DFT results

HSE06@PBE gives In4P3As (P-4m2) a calculated Eg (direct) of 1.068 eV.